Computed values

crystal	symmetry	case	functional	remark	result
an As vacancy near the interface of Al2O3 on In0.5Ga0.5As(110)	-	7.1 Å into the In0.5Ga0.5As from interface 1, the upper (110) face of In0.5Ga0.5As against Al2O3, at a site bonded to 2 Ga + 2 In	HSE06	one site in one model	net spin moment (charge state +1) 0.00 μB; shortest distance across the vacancy, In-In (charge state +1) 3.11 Å
short-circuited Ru(0001)/Pca2_1-ZrO₂(111)/Ru(0001) heterostructure	-	6 cation planes thick, hcp Ru strained to fit the film, abrupt single-domain model, polarization counted from cubic fluorite, polarized from bottom to top, with one O vacancy just above cation plane 1 from the bottom (by its place in the cubic fluorite), on a site that is threefold in the bulk, one per 46 Å², neutral cell	LDA on r²SCAN+rVV10 geometries	not checked against measurements; the vacancy moved to another sort of site, and these values are for that one	vacancy formation energy (relative to O2 at 0 K, uncorrected) 3.84 eV
Al(111)/w-Al₀.₆₇Sc₀.₃₃N(0001)/Al(111) capacitor in short circuit	-	8 cation planes thick, ordered alloy with zigzag chains of the rarer cation, fcc Al strained to fit the film, abrupt single-domain model, polarized from bottom to top, with one N vacancy in the outermost layer at the top interface, one per 55 Å², neutral cell	LDA on r²SCAN+rVV10 geometries	not checked against measurements; an electrode reconstructed	vacancy formation energy (relative to N2 at 0 K, uncorrected) 3.99 eV
N_O with added F near the a-SiO₂/a-InGaZnO₄ interface	-	z = 6.5 Å into amorphous InGaZnO₄, with z = 0 at interface 1	HISS	one site in one model; shallow levels aren't counted; includes a wider rearrangement of the stack; its depth differs with its charge	stable charge with the Fermi level at the VBM of amorphous InGaZnO4 6 e; stable charge with the Fermi level at the CBM of amorphous InGaZnO4 -2 e
a-InGaZnO (In:Ga:Zn = 1:1:4)	-	O atom (bonded to 1 Ga and 2 Zn; 3.07 Å from the defect) at interstitial H (charge +1; as a hydroxyl; nearest metals Zn at 2.4 Å, Zn at 2.4 Å, Zn at 2.4 Å, Zn at 2.6 Å and In at 2.7 Å)	LAK on r²SCAN geometries	such values missed their lab check; a learned potential made the glass; includes a lasting rearrangement of the glass	quadrupole coupling C_Q of ¹⁷O 4.61 MHz
pristine TiN(100)	-	one impact of a neutral 15 eV Ar atom, normal incidence, aimed 0.1 Å from the highest atom (N), path passing 0.10 Å from N at the top and 0.10 Å from Ti 2.2 Å below the top, slab at 0 K, at peak force on the projectile	r²SCAN+rVV10 on r²SCAN geometries	not checked against measurements; one trajectory, not a mean	potential energy (relative to the slab at rest and the projectile far away) 9.86 eV
H interstitial near the o-HfO₂(100)/a-Al₂O₃ interface	-	amorphous Al₂O₃ layer, 3.6 Å away from interface 1, bonded to 1 oxygen when the charge is +1 and to 2 aluminum when it is -1	HSE06	one site in one model; includes a wider rearrangement of the stack; this method missed its lab check	effective correlation energy U (charge 0) -3.26 eV
F-doped amorphous In-Ga-O (one F_O, In:Ga = 2:1)	-	O site, original bond lengths Ga–O 1.85 Å, In–O 2.17 Å, In–O 2.18 Å, Ga–O 2.23 Å	DD-PBE0	a learned potential made the glass; not checked against measurements; one site in one model	Fermi level, counted upwards from the conduction band minimum, at which the ion takes two electrons and parts into a neutral O vacancy and a distant ion (charge +1) 0.47 eV
Al at the coincidence interface of Rh(111) with two sheets of graphene	-	1 solute per 0.81 nm², 13:16 surface-cell coincidence, twist 13.9°, graphene strain -1.6% and -1.6%	r²SCAN+rVV10	the same calculation in r2SCAN missed its lab check; an idealized interface, with no sites tried inside the graphene; the host has moments that may be an artifact	Rice-Wang change in the work of separation per solute atom (negative if embrittling) (solute on the graphene fracture surface) 5.05 eV; change in the work of separation per area (solute on the graphene fracture surface) 1.00 J/m²
step CH₃OH* → CH₃O* + H* on hfac-precovered Rh(111) (1.3 hfac/nm²)	-	1.57 nm² cell, hfac: hexafluoroacetylacetonate	harmonic transition-state theory on optB88-vdW//rev-vdW-DF2	the same calculation in rev-vdW-DF2 missed its lab check on clean surfaces' barriers; the barrier may be too high, as the path starts above the reactants' lowest state	log10 of the forward rate constant in s⁻¹ (200 °C) 1.8; log10 of the forward rate constant in s⁻¹ (300 °C) 3.8; log10 of the forward rate constant in s⁻¹ (400 °C) 5.3; log10 of the backward rate constant in s⁻¹ (300 °C, per site at unit coverages) 4.3
NH₃ on EtCp-precovered Ir(211) (1.6 EtCp/nm²)	-	slab cell with a surface area of 1.82 nm²	rev-vdW-DF2	this method missed its lab check on clean surfaces; the clean surface's cell may differ in width	change in adsorption energy from the clean surface (positive if weaker) 0.33 eV
SZn	F4̄3m, no. 216	tensile loading in the [110] direction, uniaxial stress state	r2SCAN	-	true tensile stress (at 1% tensile strain) 0.98 GPa; true tensile stress (at 2.5% tensile strain) 2.35 GPa; true tensile stress (at 5% tensile strain) 4.43 GPa; true tensile stress (at 7.5% tensile strain) 6.27 GPa; true tensile stress (at 10% tensile strain) 7.84 GPa; true tensile stress (at 12.5% tensile strain) 9.17 GPa